Relaxed structures from a DFT study of the asymmetric 35.4° grain boundary (1 -4 1)/(-11 -4 5) (Σ27) in L12 Al3Li

They can include metastable forms and reference structures, such as a clean host or a free molecule. Learned potentials proposed many of the starting structures, and made any amorphous part.

A form of the boundary (306 Al and 102 Li atoms), relaxed in r2SCAN:
408
Lattice="13.2696 0 0.0017 -6.0317 15.3541 -0.0014 -6.386 3.9093 32.9285" pbc="T T T"
Al 6.635 0 0
Li 7.842 2.559 0.005
Al 9.057 5.119 0
Li -3.016 7.677 0
Al -1.815 10.234 0.001
Al -0.609 1.843 0.476
Al 0.599 4.403 0.466
Al 1.806 6.963 0.475
Al 3.01 9.518 0.469
Al 4.225 12.085 0.462
Al 5.428 14.641 0.462
Li 4.224 1.138 0.939
Al 5.437 3.701 0.947
Li 6.643 6.259 0.944
Al 7.849 8.809 0.946
Li -4.219 11.375 0.943
Al -3.013 13.935 0.945
Al 9.054 0.424 1.414
Al 10.247 2.986 1.411
Al -1.809 5.536 1.41
Al -0.608 8.098 1.416
Al 0.602 10.653 1.411
Al 1.812 13.223 1.408
Al 1.806 2.272 1.89
Li 3.023 4.846 1.89
Al 4.23 7.393 1.884
Li 5.435 9.95 1.876
Al 6.648 12.524 1.889
Li -5.436 15.072 1.887
Al 6.635 1.555 2.364
Al 7.845 4.12 2.365
Al 9.052 6.677 2.364
Al -3.011 9.232 2.37
Al -1.806 11.795 2.362
Al -0.61 14.356 2.351
Al 11.464 0.855 2.827
Li -0.602 3.413 2.835
Al 0.609 5.953 2.819
Li 1.808 8.513 2.832
Al 3.026 11.083 2.802
Li 4.231 13.653 2.818
Al 4.231 2.705 3.281
Al 5.449 5.27 3.294
Al 6.638 7.814 3.308
Al 7.86 10.388 3.286
Al -4.209 12.953 3.297
Al -3.016 15.501 3.293
Li 0.615 12.229 3.727
Li 9.043 1.966 3.79
Al 10.261 4.547 3.769
Li -1.803 7.066 3.773
Al -0.61 9.644 3.78
Al 1.802 14.762 3.785
Al 1.826 3.858 4.233
Al 4.237 8.946 4.231
Al 5.453 11.536 4.205
Al 0.597 1.272 4.254
Al 3.044 6.422 4.293
Al 6.652 14.111 4.273
Al 6.629 3.096 4.723
Li 7.855 5.708 4.724
Li -3.025 10.8 4.711
Li -0.599 15.902 4.718
Al 9.036 8.213 4.751
Al -1.824 13.412 4.76
Al 1.831 10.092 5.145
Al 11.46 2.401 5.165
Al -0.614 4.938 5.239
Al 0.612 7.487 5.17
Al 3.02 12.639 5.182
Al 4.226 15.167 5.165
Al 3.074 1.722 5.619
Li 4.277 4.302 5.572
Li 6.723 9.388 5.581
Al -5.389 11.973 5.62
Al 5.452 6.864 5.701
Li -4.228 14.554 5.688
Al -0.608 11.289 6.006
Al 9.035 3.591 6.056
Al -1.892 8.577 6.091
Al 0.606 13.766 6.124
Al 7.776 0.929 6.174
Al -3.045 6.083 6.202
Al 4.292 10.558 6.417
Li 0.601 2.818 6.473
Al 1.831 5.394 6.56
Li 5.472 13.147 6.61
Al -6.67 15.709 6.837
Li 2.985 8.085 6.88
Al 6.583 4.711 6.996
Al 5.405 2.083 7.114
Al -4.29 9.755 7.144
Al -3.111 12.453 7.068
Li 10.094 1.419 7.238
Al -1.764 14.847 7.244
Al 7.891 7.18 7.306
Al 0.415 9.115 7.282
Li -0.595 6.391 7.542
Al 2.971 14.113 7.49
Al -1.988 4 7.626
Li 1.659 11.639 7.684
Al 3.114 3.429 7.832
Al 5.59 8.586 7.893
Al 6.687 11.119 7.863
Al -4.065 16.157 7.913
Al -1.877 10.364 8.176
Al -5.379 13.636 8.193
Al 7.754 2.71 8.28
Li 4.403 6.002 8.281
Li 0.542 3.513 9.02
Al -3.182 6.612 9.05
Li 4.171 11.004 9.035
Li 0.511 14.401 8.975
Al -1.728 1.851 9.253
Al 7.629 5.293 9.433
Al 1.724 9.453 9.431
Li 5.357 14.363 9.417
Al -0.852 8.184 9.504
Al -4.311 11.351 9.538
Al -1.857 12.924 9.475
Li 2.929 15.943 9.486
Al 5.273 3.673 9.554
Li 1.671 6.585 9.555
Al 4.011 8.298 10.03
Al 2.806 2.196 10.105
Al 6.516 9.843 10.133
Al -5.593 16.025 10.098
Al 2.807 13.207 10.216
Li 10.029 3.99 10.305
Al -0.846 5.511 10.305
Al 0.463 11.733 10.461
Al -4.316 8.734 10.639
Li -0.742 16.443 10.696
Al 7.657 2.564 10.831
Al -1.994 10.297 10.797
Al 6.446 7.267 10.899
Al -3.16 14.966 10.883
Al -5.601 13.479 11.024
Al 4.024 5.793 11.104
Al 5.267 12.083 11.294
Al 1.637 4.386 11.354
Al -0.736 2.923 11.492
Li 2.864 10.604 11.531
Al 10.157 1.485 11.655
Al 0.397 9.148 11.705
Al 1.649 15.283 11.743
Al 8.876 6.168 11.797
Li -2.043 7.638 11.825
Al -0.738 13.874 11.868
Li 6.451 4.713 12.036
Al -3.194 12.415 12.019
Al 4.088 3.233 12.237
Al -5.547 10.948 12.263
Al 5.188 9.416 12.43
Li 1.613 1.767 12.478
Al 2.8 7.946 12.525
Al -6.801 15.638 12.54
Al 0.402 6.529 12.659
Li 4.045 14.216 12.652
Al -2.004 5.048 12.803
Al 1.642 12.717 12.827
Al 8.892 3.592 13
Li -0.762 11.296 13.045
Al 6.443 2.083 13.194
Al -3.226 9.781 13.171
Li 7.65 8.299 13.279
Al -1.985 15.967 13.28
Al 5.229 6.816 13.44
Al -4.392 14.502 13.448
Al -6.8 13.055 13.619
Li 2.834 5.376 13.653
Al 0.421 3.927 13.803
Al 4.079 11.6 13.792
Li -1.975 2.458 13.98
Al 1.649 10.112 13.991
Al -0.796 8.648 14.131
Al 2.843 16.324 14.098
Al -3.22 7.16 14.256
Li 0.437 14.831 14.261
Al 7.65 5.706 14.386
Al -1.986 13.397 14.396
Al 5.258 4.232 14.579
Li -4.379 11.93 14.606
Al 2.847 2.758 14.739
Al 6.462 10.447 14.745
Li 4.041 8.957 14.903
Al -5.617 16.636 14.906
Al 1.615 7.497 15.054
Al -8.009 15.179 15.054
Li -0.8 6.032 15.191
Al 2.857 13.715 15.206
Al -3.198 4.572 15.368
Al 0.452 12.248 15.377
Li 7.669 3.099 15.51
Al -1.981 10.787 15.526
Al -4.408 9.306 15.672
Al -0.777 16.97 15.687
Al 6.453 7.832 15.826
Li -3.191 15.502 15.83
Al 4.041 6.353 15.981
Al -5.599 14.042 16.015
Al 1.631 4.892 16.156
Li 5.275 12.571 16.154
Al -0.785 3.427 16.329
Al 2.863 11.104 16.322
Al -3.191 1.954 16.465
Li 0.428 9.631 16.465
Al -2.007 8.158 16.607
Al 1.641 15.835 16.601
Li -4.419 6.691 16.775
Al -0.775 14.37 16.774
Al 6.455 5.22 16.915
Al -3.185 12.909 16.948
Li 4.047 3.76 17.099
Al -5.597 11.43 17.103
Al 1.633 2.292 17.242
Al 5.264 9.956 17.258
Al 2.837 8.475 17.404
Li -6.813 16.163 17.419
Al 0.404 7.014 17.552
Al 4.054 14.69 17.562
Al -2.001 5.547 17.723
Li 1.656 13.23 17.739
Al 8.865 4.083 17.876
Al -0.759 11.765 17.875
Al 6.473 2.626 18.023
Li -3.185 10.305 18.026
Al -5.606 8.815 18.185
Al -1.991 16.504 18.19
Li 5.235 7.332 18.323
Al -4.402 15.03 18.35
Al 2.842 5.865 18.534
Al -6.794 13.556 18.544
Li 0.419 4.431 18.668
Al 4.076 12.102 18.673
Al -1.987 2.938 18.831
Al 1.653 10.614 18.799
Al -0.793 9.15 18.938
Li 2.831 16.804 18.949
Al -3.223 7.662 19.137
Al 0.435 15.335 19.126
Al 7.656 6.207 19.311
Li -1.978 13.886 19.277
Al 5.248 4.76 19.482
Al -4.373 12.446 19.49
Al 2.841 3.295 19.649
Li -6.794 10.963 19.651
Al -5.587 17.179 19.736
Al 4.083 9.481 19.758
Li 1.619 7.966 19.885
Al -8.036 15.67 19.93
Al -0.786 6.545 20.103
Al 2.861 14.214 20.127
Li -3.188 5.046 20.278
Al 0.454 12.733 20.271
Al 7.657 3.624 20.389
Al -1.944 11.316 20.404
Al -4.332 9.846 20.5
Li -0.757 17.495 20.451
Al 6.403 8.314 20.667
Al -3.232 16.029 20.693
Al 4.05 6.847 20.91
Li -5.595 14.549 20.894
Al 1.594 5.388 21.061
Li 2.899 11.624 21.104
Al -8.02 13.094 21.132
Al -0.793 3.979 21.187
Al 0.459 10.114 21.224
Al -9.301 17.777 21.274
Li -2.008 8.658 21.398
Al 1.592 16.339 21.437
Al -4.411 7.179 21.636
Al -0.781 14.876 21.575
Al -3.168 13.469 21.825
Al 6.457 5.783 21.905
Al 4.016 4.296 22.047
Al -5.59 11.995 22.03
Al 2.85 8.965 22.133
Al -6.801 16.698 22.098
Li 1.598 2.819 22.233
Al 5.172 10.528 22.29
Al 0.393 7.529 22.469
Al 1.702 13.751 22.624
Li -9.173 15.272 22.624
Al -1.951 6.055 22.714
Al 6.449 3.237 22.831
Al -5.66 9.419 22.796
Al -1.95 17.066 22.825
Al -3.155 10.964 22.9
Li -2.073 3.319 23.444
Al 5.167 7.911 23.391
Al 1.708 11.078 23.425
Li -0.815 12.677 23.374
Al -4.417 15.589 23.376
Li -4.501 4.899 23.512
Al 2.714 6.338 23.455
Al -0.868 9.809 23.499
Al -6.773 13.969 23.497
Al 2.584 17.411 23.676
Li -3.315 8.258 23.895
Al 4.038 12.65 23.88
Li 0.314 15.749 23.91
Li 0.346 4.861 23.955
Li -3.547 13.26 24.649
Al -6.898 16.552 24.649
Al 6.235 5.626 24.736
Al 2.733 8.898 24.754
Al 4.921 3.105 25.016
Al -4.734 10.676 25.037
Al -5.831 8.143 25.067
Al -2.258 15.833 25.097
Li -0.803 7.623 25.246
Al 2.844 15.262 25.304
Al -2.115 5.149 25.44
Li 1.451 12.871 25.387
Al 0.442 10.147 25.648
Al -7.035 12.082 25.624
Al 2.62 4.415 25.686
Li -9.238 17.843 25.691
Al 5.147 9.507 25.786
Al -4.549 17.179 25.816
Al 3.967 6.809 25.861
Al -5.727 14.551 25.933
Li -2.129 11.177 26.049
Al 7.527 3.553 26.092
Li -4.616 6.115 26.319
Al -0.974 13.868 26.37
Al -3.436 8.704 26.513
Li 0.255 16.444 26.457
Al 3.901 13.179 26.727
Al 0.25 5.496 26.806
Al 2.748 10.685 26.838
Al -6.92 18.333 26.756
Al 1.464 7.973 26.923
Al -8.179 15.671 26.874
Li 5.084 4.708 27.241
Al -4.596 12.398 27.229
Al 6.245 7.289 27.309
Li -5.867 9.874 27.348
Al -2.218 17.54 27.31
Li -3.421 14.96 27.357
Al -2.164 6.623 27.748
Al 1.47 14.324 27.691
Al -3.37 4.095 27.764
Al -0.975 9.17 27.784
Al 0.244 11.775 27.759
Al -10.604 16.861 27.764
Li 1.455 3.36 28.212
Al 2.68 5.85 28.17
Li 3.881 8.462 28.218
Al -8.18 11.049 28.179
Li -6.999 13.554 28.206
Al -5.773 16.166 28.207
Al -2.188 12.84 28.636
Al -5.796 5.151 28.656
Al -4.597 7.726 28.725
Al -3.381 10.316 28.698
Al -0.97 15.404 28.697
Al 0.259 17.99 28.675
Al -0.946 4.5 29.145
Al 1.466 9.618 29.15
Li -8.187 17.296 29.139
Li 0.241 7.033 29.203
Li 2.659 12.196 29.156
Al -9.405 14.715 29.161
Al 3.872 3.761 29.637
Al 5.065 6.309 29.632
Al -7.004 8.874 29.644
Al -5.782 11.448 29.622
Al -4.593 13.992 29.636
Al -3.375 16.557 29.648
Li -3.375 5.609 30.111
Al -2.17 8.179 30.127
Li -0.952 10.749 30.098
Al 0.247 13.309 30.11
Li 1.458 15.849 30.095
Al -10.608 18.407 30.102
Al 1.466 4.906 30.578
Al 2.662 7.467 30.567
Al 3.867 10.03 30.56
Al -8.196 12.585 30.566
Al -6.989 15.142 30.565
Al -5.779 17.707 30.565
Li 6.292 4.19 31.042
Al -5.792 6.738 31.041
Al -3.373 11.869 31.045
Li -2.167 14.416 31.039
Al -0.95 16.99 31.039
Li -4.579 9.312 31.054
Al -0.956 6.039 31.522
Al 0.254 8.609 31.519
Al 1.464 11.164 31.514
Al 2.665 13.726 31.519
Al -9.391 16.276 31.519
Al -8.197 18.838 31.516
Al 3.869 5.327 31.984
Li 5.075 7.887 31.986
Al -6.992 10.452 31.983
Li -5.787 13.003 31.986
Al -4.581 15.561 31.982
Li -3.367 18.124 31.99
Al -4.572 4.621 32.468
Al -3.369 7.177 32.468
Al -2.154 9.744 32.461
Al -0.95 12.299 32.454
Al 0.257 14.859 32.464
Al 1.465 17.419 32.454
Li -6.986 16.703 32.924

A form of the boundary (306 Al and 102 Li atoms), relaxed in r2SCAN:
408
Lattice="13.2696 0 -0.0073 -6.0317 15.3541 -0.0053 -1.5648 1.6614 32.9253" pbc="T T T"
Al 0 0 0
Al 1.208 2.558 0.012
Al 2.413 5.112 0.019
Al 3.619 7.677 0
Al 6.012 12.778 -0.011
Li 6.036 1.852 0.474
Al 7.239 4.408 0.481
Li 8.44 6.968 0.472
Al -3.617 9.524 0.464
Li -2.411 12.082 0.451
Al -1.201 14.648 0.469
Al 10.858 1.133 0.942
Al -1.209 3.691 0.946
Al -0.003 6.248 0.947
Al 1.205 8.813 0.932
Al 2.416 11.366 0.93
Al 3.615 13.927 0.927
Li 2.42 0.436 1.423
Al 3.623 2.988 1.43
Li 4.833 5.546 1.423
Al 6.04 8.12 1.415
Li 7.232 10.667 1.401
Al -4.829 13.22 1.41
Al 8.445 2.271 1.898
Al 9.65 4.831 1.905
Al -2.42 7.388 1.894
Al -1.221 9.943 1.878
Al -0.001 12.504 1.883
Al 1.209 15.069 1.89
Li 3.631 9.239 2.338
Al 4.832 11.801 2.337
Al 0.012 1.546 2.362
Li 1.199 4.107 2.371
Al 2.422 6.67 2.353
Li 6.039 14.355 2.357
Al 4.844 0.862 2.83
Al 6.032 3.41 2.842
Al 7.246 5.982 2.834
Al 8.448 8.544 2.826
Al -3.625 11.086 2.808
Al -2.405 13.646 2.796
Li 10.868 2.682 3.307
Al -1.215 5.244 3.312
Li -0.007 7.814 3.264
Al 1.195 10.347 3.289
Li 2.409 12.917 3.29
Al 3.631 15.492 3.277
Al 2.433 2.007 3.815
Al 3.615 4.529 3.791
Al 4.842 7.129 3.762
Al 6.036 9.701 3.792
Al 7.235 12.215 3.777
Al -4.794 14.801 3.766
Li -1.21 11.484 4.215
Al -0.013 14.058 4.242
Li 7.233 1.3 4.263
Al 8.425 3.813 4.281
Li 9.631 6.396 4.255
Al -2.439 8.994 4.285
Al 12.067 0.523 4.74
Al 0.012 3.089 4.717
Al 1.216 5.689 4.689
Al 2.399 8.229 4.695
Al 3.615 10.764 4.665
Al 4.82 13.358 4.673
Li 6.076 4.974 5.144
Al -3.559 12.629 5.131
Li -2.357 15.223 5.099
Al 7.249 7.572 5.159
Li 8.432 10.119 5.209
Al 4.831 2.439 5.261
Al -1.228 6.863 5.545
Al 9.665 1.659 5.647
Al -0.017 9.362 5.646
Al 1.132 11.894 5.62
Al 2.394 14.525 5.567
Al 10.761 4.209 5.657
Al 3.659 6.147 5.998
Li 7.244 13.792 5.99
Al 1.291 1.012 6.139
Li 4.839 8.749 6.135
Al 5.992 11.301 6.316
Li 2.37 3.666 6.432
Al 5.958 0.332 6.572
Al 9.552 8.015 6.593
Al -1.215 13 6.615
Al 8.369 5.385 6.656
Al -2.389 10.446 6.734
Li 3.447 12.347 6.736
Al 7.397 2.744 6.814
Al -0.209 4.717 6.835
Li 12.112 1.961 7.04
Al 2.334 9.753 7.011
Li 1.069 7.267 7.238
Al 4.631 14.921 7.163
Al -3.526 14.297 7.321
Al 6.051 6.72 7.427
Al -4.702 11.742 7.423
Al 5.094 4.058 7.486
Al 3.612 1.525 7.714
Al 7.288 9.229 7.692
Li -2.484 5.991 7.757
Al 1.137 13.608 7.779
Al 9.619 1.935 8.433
Li -0.115 10.022 8.501
Li 7.178 14.379 8.536
Al 3.542 6.541 8.595
Al 4.878 12.746 8.761
Li 4.745 9.902 8.891
Al 7.118 0.861 8.967
Al -1.56 3.744 9
Al 1.125 5.105 8.957
Al -2.496 8.563 8.994
Al -1.344 14.662 9.015
Li 1.061 2.253 9.061
Al 8.371 6.994 9.051
Al 2.377 11.517 9.052
Al 3.391 3.869 9.529
Li 8.425 4.199 9.589
Al 7.057 11.56 9.613
Al -3.851 13.136 9.62
Al 5.871 5.441 9.707
Al 2.184 8.745 9.687
Al 11.875 1.084 9.842
Li 3.451 14.908 9.892
Al -0.219 7.323 9.986
Li -1.367 12.071 10.239
Al 10.662 5.894 10.333
Al 5.813 2.831 10.38
Al -3.767 10.569 10.446
Al 1.028 13.542 10.353
Al 3.423 1.369 10.566
Li 7.041 9.054 10.605
Al 4.581 7.599 10.885
Al -5.008 15.335 10.851
Al 5.896 13.838 11.004
Li 2.203 6.175 11.099
Al -0.225 4.713 11.216
Al 8.26 1.725 11.346
Li 10.586 3.222 11.349
Al 1.02 10.884 11.284
Al 3.515 12.452 11.259
Al -1.349 9.479 11.393
Al 9.462 8.02 11.551
Li -0.203 15.662 11.555
Al 7.134 6.562 11.752
Al -2.556 14.191 11.752
Al 2.182 3.518 12.018
Al 4.552 4.984 11.986
Li -5.029 12.716 11.997
Li 3.439 9.793 12.144
Al 5.866 11.24 12.092
Al -0.213 2.12 12.196
Al 10.666 0.629 12.329
Al 1.012 8.312 12.335
Al 2.245 14.552 12.549
Li -1.381 6.894 12.566
Li 7.06 3.906 12.72
Al 9.449 5.4 12.707
Al -0.195 13.044 12.716
Al -2.586 11.568 12.819
Al 4.629 2.406 12.96
Al 8.279 10.105 12.974
Al 5.843 8.655 13.144
Li 2.232 0.971 13.166
Al 3.421 7.179 13.344
Al -6.212 14.875 13.318
Al 1.011 5.696 13.522
Li 4.66 13.418 13.535
Al 2.218 11.915 13.642
Al -1.414 4.231 13.66
Al 9.431 2.769 13.767
Li -0.183 10.435 13.814
Al 7.038 1.31 13.911
Al -2.597 8.998 13.937
Li 8.265 7.534 14.116
Al -1.384 15.187 14.104
Al 5.838 6.038 14.243
Al -3.794 13.717 14.263
Li 3.408 4.546 14.436
Al 7.05 12.243 14.43
Al 1.001 3.087 14.578
Al 4.641 10.777 14.575
Li 11.858 1.619 14.722
Al 2.229 9.311 14.728
Al -0.185 7.84 14.897
Al 3.427 15.531 14.9
Al -2.615 6.372 15.038
Li 1.024 14.053 15.053
Al 8.242 4.891 15.2
Al -1.389 12.574 15.227
Al 5.839 3.421 15.331
Li -3.801 11.102 15.357
Al 3.431 1.956 15.51
Al 7.054 9.643 15.529
Li 4.642 8.166 15.67
Al -5.008 15.838 15.675
Al 2.214 6.698 15.854
Al 5.853 14.379 15.859
Li -0.206 5.229 15.994
Al 3.442 12.913 16
Al 10.646 3.756 16.146
Al 1.017 11.438 16.156
Li 8.24 2.284 16.301
Al -1.397 9.966 16.316
Al 9.462 8.499 16.455
Al -0.188 16.176 16.457
Al 7.052 7.031 16.61
Li -2.585 14.713 16.625
Al 4.638 5.56 16.769
Al -4.991 13.241 16.779
Al 2.214 4.084 16.926
Li 5.861 11.768 16.932
Al -0.198 2.618 17.067
Al 3.441 10.299 17.072
Al 10.663 1.159 17.25
Li 1.014 8.832 17.255
Al -1.399 7.355 17.396
Al 2.224 15.041 17.415
Li 9.456 5.895 17.568
Al -0.184 13.576 17.595
Al 7.044 4.423 17.699
Al -2.587 12.106 17.725
Li 4.631 2.944 17.872
Al 8.27 10.625 17.887
Al 2.228 1.467 18.026
Al 5.84 9.157 18.028
Al 3.426 7.686 18.197
Li -6.202 15.378 18.203
Al 4.654 13.91 18.347
Al 1.014 6.221 18.351
Al -1.395 4.754 18.495
Li 2.247 12.451 18.489
Al 9.449 3.28 18.662
Al -0.183 10.959 18.682
Al 7.039 1.81 18.821
Li -2.61 9.463 18.809
Al 8.252 7.999 18.988
Al -1.383 15.687 19.014
Li 5.838 6.562 19.112
Al -3.776 14.228 19.158
Al 3.437 5.082 19.283
Al 7.069 12.766 19.266
Li 0.995 3.579 19.39
Al 4.644 11.301 19.403
Al 11.867 2.122 19.608
Al 2.234 9.819 19.581
Al -0.188 8.343 19.781
Li 3.423 16.026 19.759
Al -2.624 6.892 19.951
Al 1.026 14.591 19.965
Al 8.241 5.429 20.106
Al 5.85 3.953 20.209
Al -3.794 11.598 20.218
Li -1.404 13.092 20.205
Al 3.411 2.445 20.376
Li 7.036 10.103 20.359
Al 4.643 8.685 20.59
Al -5.011 16.368 20.597
Al 5.868 14.878 20.73
Al -0.211 5.757 20.833
Li 2.216 7.205 20.781
Li 10.684 4.281 20.928
Al 1.103 12.014 20.94
Al 3.473 13.479 20.907
Al 8.211 2.806 21.173
Al -1.479 10.435 21.174
Li 5.858 1.335 21.37
Al -3.807 8.978 21.375
Al 7.004 7.518 21.533
Al 4.635 6.113 21.642
Li -4.931 13.776 21.576
Al -2.605 15.273 21.58
Al 2.14 4.545 21.667
Al 5.881 12.284 21.71
Li 3.452 10.822 21.826
Al -0.241 3.159 21.922
Al 1.074 9.398 22.04
Al 10.663 1.662 22.074
Li -1.386 7.944 22.321
Al 2.232 15.628 22.36
Al 9.422 6.428 22.479
Al -0.158 14.166 22.546
Al 4.627 3.455 22.572
Al 8.262 11.104 22.585
Li 7.022 4.926 22.687
Al 5.875 9.674 22.939
Li 2.204 2.089 23.033
Al -6.219 15.913 23.084
Al 3.472 8.252 23.238
Al -0.216 11.556 23.218
Al 9.506 3.861 23.305
Al -1.402 5.437 23.312
Li -2.77 12.799 23.336
Al 2.264 13.129 23.397
Al 6.999 2.335 23.91
Al 3.278 5.48 23.873
Al 8.151 8.434 23.931
Al -2.716 10.003 23.875
Al 7.215 13.253 23.925
Li 4.594 14.745 23.864
Li 0.91 7.095 24.035
Al 4.53 11.892 23.968
Al -1.463 16.137 23.959
Al 0.777 4.251 24.165
Al 2.113 10.456 24.331
Li -1.523 2.618 24.389
Li 5.77 6.976 24.424
Al -3.964 15.062 24.492
Al 4.518 3.389 25.146
Al -1.633 7.768 25.234
Li 8.139 11.006 25.168
Al 2.043 15.472 25.211
Al 0.561 12.94 25.439
Al 10.357 5.255 25.502
Al -0.396 10.277 25.499
Al 9.181 2.7 25.604
Li 4.586 9.73 25.687
Al 1.024 2.076 25.763
Al 3.321 7.244 25.915
Li -6.457 15.036 25.885
Al 5.864 12.28 26.09
Al -1.742 14.253 26.111
Li 2.208 4.65 26.19
Al 8.045 6.551 26.191
Al 6.87 3.998 26.31
Al -3.897 8.982 26.333
Al -2.714 11.612 26.269
Al -0.303 16.665 26.353
Li 3.285 13.332 26.493
Al -0.337 5.696 26.61
Li 0.816 8.248 26.791
Al 4.364 15.985 26.787
Li -1.589 3.205 26.935
Al 1.996 10.851 26.927
Al 4.523 5.103 27.305
Al 5.672 7.635 27.279
Al -5.106 12.788 27.268
Al -4.01 15.338 27.278
Al 3.261 2.472 27.359
Al 6.883 10.134 27.381
Li -2.777 6.878 27.716
Al 0.824 14.559 27.664
Li 8.012 1.774 27.826
Al 9.214 4.368 27.795
Al -1.594 9.425 27.766
Li -0.421 12.023 27.781
Al 3.256 8.768 28.23
Al 4.439 11.308 28.236
Al 5.643 13.908 28.208
Al -6.412 16.474 28.185
Al 0.835 3.639 28.252
Al 2.04 6.233 28.26
Al 8.094 8.003 28.64
Al -2.77 13.184 28.645
Al 5.668 2.939 28.683
Li 6.865 5.513 28.71
Li -3.976 10.602 28.671
Li -1.578 15.697 28.662
Al -1.58 4.782 29.148
Al -0.381 7.296 29.133
Al 2.04 12.468 29.134
Al 3.222 14.99 29.11
Al 10.449 2.196 29.16
Al 0.813 9.868 29.164
Al 2.024 1.506 29.648
Li 3.246 4.08 29.635
Al 4.46 6.65 29.637
Al 6.87 11.753 29.614
Li -5.213 14.315 29.618
Li 5.662 9.183 29.661
Al 8.06 3.351 30.129
Al 9.28 5.911 30.118
Al -2.793 8.453 30.099
Al -1.591 11.015 30.091
Al -0.377 13.587 30.083
Al 0.811 16.135 30.095
Li -0.384 2.642 30.569
Al 0.823 5.196 30.589
Li 2.024 7.758 30.587
Al 3.233 10.327 30.573
Li 4.456 12.89 30.554
Al 5.643 15.451 30.563
Al 4.446 1.928 31.036
Al 5.656 4.493 31.042
Al 6.876 7.054 31.047
Al 8.075 9.609 31.032
Al -3.995 12.166 31.02
Al -2.79 14.726 31.027
Al 10.484 3.777 31.515
Li -1.577 6.33 31.525
Al -0.385 8.877 31.51
Li 0.822 11.451 31.502
Al 2.032 14.009 31.495
Li 3.235 16.561 31.502
Al 2.04 3.07 31.999
Al 3.239 5.631 31.995
Al 4.45 8.184 31.993
Al 5.658 10.749 31.979
Al 6.864 13.306 31.979
Al -5.203 15.864 31.984
Al -1.584 12.589 32.444
Al 6.856 2.349 32.457
Li 8.066 4.915 32.475
Al 9.272 7.473 32.461
Li -2.785 10.029 32.454
Li -0.381 15.145 32.451
Al 3.242 11.886 32.906
